YIn2GaO6 (P-6m2) by DFT-HSE06 => computed band gap 3.1 eV